Task: estimate the r²SCAN ΔSCF on r²SCAN+rVV10 geometries result for a surface O atom (bonded to Si, and to Hf of the adsorbate; 0.6 Å below the adsorbate-free surface's top heavy atom) beside reacted HfCp(NMe2)3 (turned into C11H24HfN3 (with H from the slab, on O)) on non-crystalline SiO2 carrying 4.1 OH per nm² of surface (adsorbed at a surface density of 0.69 × 10¹⁴ per cm²) (remark: its lab check passed, but had no case like this; one small patch, and a learned potential made the glass; the surface is metastable, as it has a lower form; other products may be lower).
Answer: O 1s XPS binding energy referred to the vacuum level of the surface before adsorption and calibrated to a single measured peak 536.29 eV, O 1s CLS relative to the substrate component -1.91 eV, O 1s BE shift from the substrate line (initial-state part only) -1.25 eV and core-hole screening contribution to the O 1s BE shift relative to the substrate signal -0.66 eV